Computed values

δ-niobium mononitride | r²SCAN | density of states within about 0.2 eV of the Fermi level 0.460 states/eV per atom | mean Fermi velocity 8.560 10⁵ m/s
CdSiN2 [P-6m2, hexagonal], with the lattice vectors of ZnSiN2 | PBE+D3+SOC | density of states within about 0.2 eV of the Fermi level 0.351 states/eV per atom | mean Fermi velocity 5.488 10⁵ m/s
Ga4N2PAs [Imm2] | LDA (remark: doubtful) | density of states within about 0.2 eV of the Fermi level 0.112 states/eV per atom
CoPtCu intermetallic [P3m1, trigonal] | GGA-PBEsol | density of states within about 0.2 eV of the Fermi level 0.972 states/eV per atom | mean Fermi velocity 3.561 10⁵ m/s | spin polarisation near the Fermi level -62.49 % | largest spin moment on one atom 1.802 μB
cubic zirconium mononitride | GGA-PBEsol | density of states within about 0.2 eV of the Fermi level 0.330 states/eV per atom | mean Fermi velocity 10.26 10⁵ m/s
fluorite-type cobalt disilicide [Fm-3m, cubic] | r²SCAN | density of states within about 0.2 eV of the Fermi level 0.322 states/eV per atom | mean Fermi velocity 7.852 10⁵ m/s
hafnium tantalum oxide HfTaO4 [P4/mmm, tetragonal] | LDA (VWN) | density of states within about 0.2 eV of the Fermi level 0.718 states/eV per atom
RhCuAl4 intermetallic [Cmmm, orthorhombic] | GGA-PBEsol | density of states within about 0.2 eV of the Fermi level 0.404 states/eV per atom